compound & space group & case & method & remark & result \\
\hline
zinc-blende gallium arsenide & - & $\mathrm{V_{As}}$ center, charge 0, spin 1/2, about Cs symmetry, nucleus: As with 4 Ga at 2.45 to 2.46 Å, 6.28 Å from the atom with the most spin, mean of 2 alike & PBEsol on HSE06 geometries & this charge is never the stable one & ∫(ρ↑ − ρ↓) dV over the atom's Voronoi cell 0.018 electrons \\
adsorbate-free Mo(110) & - & reaction F* + BF2* → BF3 (ligand's removal by a reducing agent's fragment; following BF3 → BF2* + F*; the grafted B is bonded to two Mo of the surface), 1.12 nm² surface cell & transition-state theory on r2SCAN+rVV10 & not checked against measurements; the products lie above the transition state & lg(k/s⁻¹) at 100 °C 7.3; lg(k/s⁻¹) at 200 °C 8.3; lg(k/s⁻¹) at 300 °C 9.0; lg(k/s⁻¹) at 400 °C 9.4 \\
initially bare Cu(111), after adsorbing 18.2 Br per nm² & - & 0.66 nm² cell & r2SCAN+rVV10 & a rebuilt layer, which a real surface needn't reach; from a provisional projection & back-bond strength as mean ICOHP before modification, Cu–Cu bonds that stay intact at surface Cu bonding to 2 added Br -0.84 eV; mean ICOHP per intact Cu–Cu back bond in the modified surface, surface Cu carrying 2 added Br -0.80 eV \\
α-aluminum oxide & #167 & $\mathrm{C_{Al}}$ center, charge +3, spin 1, about C1 symmetry, nucleus: O with 4 Al at 1.87 to 2.06 Å, 2.44 Å from the atom with the most spin & r2SCAN on HSE06 geometries & in a test radical the isotropic part was over 25% off the all-electron value & Fermi contact hyperfine coupling a$_{iso}$ of ¹⁷O -15.0 MHz; ¹⁷O dipolar hyperfine coupling T (A∥ = a$_{iso}$ + 2T) -15.6 MHz \\
Zr$_5$CuSn$_3$ & #193 & r2SCAN-relaxed structure & HSE06 + Boltzmann transport with a constant relaxation time & the same calculation in r2SCAN missed its lab check on Hall coefficients for a constant mean free path; a component's sign depends on the scattering that is assumed; may not be converged; so anisotropic that a polycrystal's value can lie far from the mean & ordinary Hall coefficient R$_0$ at 295 K in a weak field parallel to a (negative for electron-like carriers) -1.26 ×10⁻¹⁰ m³/C; low-field ordinary Hall coeff. (295 K, B ∥ c, n-type negative) 7.49 ×10⁻¹⁰ m³/C; direction-averaged ordinary low-field Hall coefficient R$_H$ at 295 K (negative for electrons) 1.66 ×10⁻¹⁰ m³/C \\
a free-standing (001) film of 6 cation layers cut from polar orthorhombic (Pca21) Hf0.5Zr0.5O2 & - & polar axis c, Hf and Zr in alternate planes, with 1 H2O taken up on each face per 26 Å² cell, faces named by its polarization as cut & r2SCAN+rVV10 & not checked against measurements; the film left that phase as it relaxed, and what it became depends on the search & average M–O_2c bond length on the positive polar face 1.99 Å; mean net Bader charge of O coordinated to 2 metal atoms at the positive polar face -1.24 e; average M–O_3c bond length on the positive polar face 2.12 Å; mean net Bader charge of O coordinated to 3 metal atoms at the positive polar face -1.33 e; mean metal–OH distance for OH bonded to 2 metal atoms at the positive polar face 2.17 Å; average QTAIM charge of OH with 2 cation neighbors at the surface with positive polarization charge -0.68 e \\
amorphous Al2O3 on amorphous In3GaZn2O8 & - & O atom (bonded to 3 Al at 1.76 to 1.79 Å; 1.4 Å into the amorphous Al2O3 from the interface) in a stack & HSE06 & one small model of the interface & ground-state IAO charge of O -0.91 e \\
isolated slab with 4 metal-atom layers built from bulk antipolar Pbca ZrO$_2$ in the (100) orientation & - & indexed with a = 10.1 Å, b = 5.3 Å, c = 5.1 Å, no adsorbates & HSE06 on r2SCAN+rVV10 geometries & not checked against measurements & E$_{surf}$ (mean of both faces) 1.74 J/m²; ΔE vs. bulk monoclinic (P21/c) 783.5 meV per cation; energy of the uncleaved crystal above the bulk monoclinic phase (space group P21/c) 55.1 meV per cation; abs(E$_{vac}$(top face) − E$_{vac}$(bottom face)) 0.00 eV \\
InGaZnO$_4$ quenched into the amorphous state at 3 K ps⁻¹ & - & O atom (neighbours Ga at 1.88 Å (which has 4 O), In at 2.13 Å (6 O), In at 2.15 Å (5 O); 2.44 Å from the defect) at an O vacancy holding one H (charge +1; as H on metal; the missing O was bonded to 3 In and 1 Zn; nearest metals In at 2.1 Å, In at 2.1 Å, In at 2.5 Å, Zn at 2.7 Å and Ga at 3.1 Å) & LAK on r2SCAN geometries & such values missed their lab check; a learned potential made the glass & ¹⁷O quadrupole coupling constant (C_Q) 4.87 MHz; EFG asymmetry parameter η 0.66 \\
bare TiN(100) & - & MoOCl4 adsorbed on a full inhibitor layer of butylphosphonic acid (bound by BuPO3H2 → PC4H10O3* + ½ H2; 5.6 per nm²), 1.78 nm² cell & transition-state theory on rev-vdW-DF2//r2SCAN+rVV10 & not checked against measurements; each molecule is taken to wait as the bound ion; the adsorbed precursor is ionized, so this holds only at about one per cell; with estimated vibrations & Arrhenius desorption activation energy of the intact molecule at 400 °C 1.04 eV; log10 k$_{des}$ (k$_{des}$ in s⁻¹) for desorption of the intact molecule at 250 °C 6.5; log10 k$_{des}$ (k$_{des}$ in s⁻¹) for desorption of the intact molecule at 400 °C 8.8; log10 k$_{des}$ (k$_{des}$ in s⁻¹) for desorption of the intact molecule at 550 °C 10.2 \\
reaction AlH2(acac)* → AlH(acac)* + H* on Al/Ni-terminated NiAl(110) & - & acac: acetylacetonate & optB88-vdW//rev-vdW-DF2 & this method puts whole depositions too far uphill & reaction energy with each species adsorbed separately -0.14 eV \\
reaction Ti(N(CH3)2)2(C2H4)Cl* → Ti(N(CH3)2)2Cl* + C2H4* on Al-terminated Al3Ti(110) & - & - & harmonic transition-state theory on RPBE//rev-vdW-DF2 & DFT didn't follow the whole path & log10(k$_1$/s⁻¹), forward step, T = 200 °C 7.4; log10(k$_1$/s⁻¹), forward step, T = 300 °C 8.3; log10(k$_1$/s⁻¹), forward step, T = 400 °C 9.0; lg(k$_{rev}$/s⁻¹) at 300 °C, site-normalised, unit coverages 3.8 \\
α-cristobalite SiO2(101) with 4.9 Si-H per nm² & - & etch step (*O)3SiH + HF(g) + HF(g) → (*O)3SiF + HF(g) + H2(g) (HF replacing H, with a second HF as the proton's relay), 1.63 nm² cell & HSE06-D3(BJ)//r2SCAN+rVV10 & not checked against measurements & energy of co-adsorption of both molecules prior to reaction (exothermic negative) -0.66 eV; ΔE$_{rxn}$ with reactants and products at infinite separation -1.32 eV; reaction energy ΔE$_r$ (free reactants to adsorbed products, desorption excluded) -1.65 eV; energy cost of releasing both volatile products from the surface into the gas phase 0.32 eV \\
diamond cubic Si & Fd-3m & Ge on Si's site next to interstitial H, net spin 1 μB at charge 0 and 0 μB at charge -1, in a metastable form at charge 0 & r2SCAN & one charge is never the lowest (negative U); such values missed their lab check & E$_{rel}$ (q = 0, from the q = -1 geometry) 0.10 eV; dimensionless Huang–Rhys coupling constant S for the defect relaxing in charge state 0 from its charge -1 geometry 5.5; effective vibrational energy ħΩ of the charge 0 state along the 0/-1 configuration coordinate 18 meV; E$_{rel}$ (q = -1, from the q = 0 geometry) 0.12 eV; dimensionless Huang–Rhys coupling constant S for the defect relaxing in charge state -1 from its charge 0 geometry 6.3; effective vibrational energy ħΩ of the charge -1 state along the 0/-1 configuration coordinate 19 meV \\
polar Pca2₁ phase of HfO$_2$ with 3.12 cat.% Sr and compensating vacancies on 1.56% of O sites & - & (111) film with ε$_{xx}$ = ε$_{yy}$ = +1% in the film plane, one Hf$_{31}$SrO$_{63}$ SQS supercell, homogeneous reversal, former spacer layers carrying the polarization afterwards and former polar layers acting as spacers & r2SCAN+rVV10 & not checked against measurements & total energy change on polarization reversal with the dopant configuration frozen 17.0 meV per formula unit; ferroelectric polarization P$_s$ along c, half of the total reversal 2P_s 48.0 μC cm⁻²; projection of the spontaneous electric polarisation onto the film normal 27.6 μC cm⁻² \\
wurtzite gallium nitride & - & $\mathrm{Na_{Ga}}$ center, charge -1, spin 1/2, about Cs symmetry, nucleus: Ga with 4 N at 1.93 to 1.95 Å, 1.95 Å from the atom with the most spin & PBEsol on HSE06 geometries & the isotropic part lacks core polarization & A$_{iso}$(⁶⁹Ga) -63.1 MHz; ⁶⁹Ga anisotropic hyperfine parameter b (A∥ = a + 2b) 2.49 MHz \\
C2H2 adsorbed on Ir(111) precovered with 3.9 C per nm² & - & 1.03 nm² cell & r2SCAN+rVV10//rev-vdW-DF2 & the same calculation in rev-vdW-DF2 missed its lab check on clean surfaces; the search may have missed a lower arrangement of the layer & E$_{ads}$ (negative if bound) -2.82 eV; shift in adsorption energy vs. the clean surface (positive if weaker) 0.55 eV \\
O on an inner site of N in free-standing monolayer WSi2N4 & - & - & r2SCAN+rVV10 & such values missed their lab check & (1+/1−) defect level above the top of the valence band 1.58 eV; (1+/1−) defect level below the bottom of the conduction band 0.67 eV; (+1/-1) charge transition level relative to the vacuum level -3.64 eV \\
amorphous In-Ga-Zn-O (In:Ga:Zn = 1:1:4) & - & In atom (bonded to 5 O; 3.24 Å from the defect) at an O vacancy holding two H (charge +2; as one H on metal and a hydroxyl; the missing O was bonded to 2 Ga and 1 Zn; nearest metals Ga at 1.8 Å, Zn at 1.9 Å, Ga at 2.0 Å, Ga at 3.2 Å and Ga at 3.4 Å) & r2SCAN & not checked against measurements; a learned potential made the glass; without the cell's charged background, about 0.2 eV higher per unit of positive charge; with the core hole its sign may differ & initial-state chemical shift of the In 1s binding energy from its mean in the defect-free film -0.16 eV; In 1s binding energy shift in the initial-state approximation, relative to the same atom without the defect -0.06 eV \\
near-interfacial V_In in an amorphous HfO$_2$/In$_3$GaZn$_2$O$_8$ bilayer, both layers amorphous & - & a-In$_3$GaZn$_2$O$_8$ side of interface 1, d = 3.2 Å & HSE06 & one site in one model; includes a wider rearrangement of the stack; this method missed its lab check & (+1/0) charge transition level above the a-In$_3$GaZn$_2$O$_8$ VBM 1.06 eV; (0/-1) charge transition level above the a-In$_3$GaZn$_2$O$_8$ VBM 1.12 eV \\
Nd-substituted wurtzite AlN (33.3% cation-site substitution) & - & stress-free, Al$_{32}$Nd$_{16}$N$_{48}$ SQS supercell, one configuration, monodomain & LDA & the same calculation in r2SCAN+rVV10 missed its lab check & piezoelectric coefficient d$_{33}$ 14.4 pm/V; piezoelectric coefficient d$_{31}$ -7.5 pm/V; piezoelectric coefficient d$_{15}$ -13.0 pm/V; effective d33,f of a film clamped by its substrate, along c 7.15 pm/V \\
free pair of neutral neon and ruthenium atoms & - & lowest electronic state found, unrestricted calculation & scalar-relativistic Hartree-Fock & unlike r2SCAN's & net number of unpaired spins at a separation of 0.2 Å 4; net number of unpaired spins at a separation of 0.25 Å 4; net number of unpaired spins at a separation of 1.6 Å 4 \\
disilicon dinitride oxide & #36 & $\mathrm{V_{Si}}$ center, charge +1, spin 1/2, about C1 symmetry, nucleus: Si with 1 O at 1.62 Å and 3 N at 1.72 to 1.73 Å, 4.3 Å from the atom with the most spin & DD-PBE0 on HSE06 geometries & the state is in doubt; the isotropic part lacks core polarization & isotropic HFCC of ²⁹Si 1.20 MHz; A$_{dip}$(²⁹Si) (A∥ = A$_{iso}$ + 2A_dip) -0.14 MHz \\
rupture of the silicon–carbon bond of the low-k organosilicate model compound Si(OSiH$_3$)(OH)$_2$-CH$_3$ by the HF$_2$⁻ anion in an aqueous medium & - & 3 additional explicit water molecules, 1 M etchant, associative mechanism & ωB97M-V/SMD//B3LYP-D4 & this method missed its lab check & electronic energy of the pre-reaction complex with respect to the separated reactants -51.4 kJ mol⁻¹; ΔE$_{elec}$ of TS1 (Si–F formation, H transfer) vs. separated reactants 29.3 kJ mol⁻¹; electronic energy of the adduct intermediate relative to the separated reactants -23.4 kJ mol⁻¹; relative electronic energy of transition state 2 (Si-C scission and H transfer, separated reactants as zero) 99.1 kJ mol⁻¹; electronic energy of the post-reactive complex measured from the reactants at infinite separation -143.7 kJ mol⁻¹ \\